In experiments on BeTe (F-43m), the smallest direct gap is 4.1 eV (298 K). According to HSEsol, wurtzite BeTe (P6₃mc) has a calculated smallest direct gap of 3.446 eV.